DFT results

| Compound | Symmetry | Theory | Volume [Å³ per atom] |
|---|---|---|---|
| BiGeRuO7 | P1 | r²SCAN+rVV10 | 12.9 |
| Mg3Hf5B8 | P-6m2 | DFT (r2SCAN) | 13.0 |
| Ag2Zn3O4 | Cc | DFT (r2SCAN) | 13.1 |
| Al2IrO5 | P21/c | DFT (r2SCAN) | 9.3 |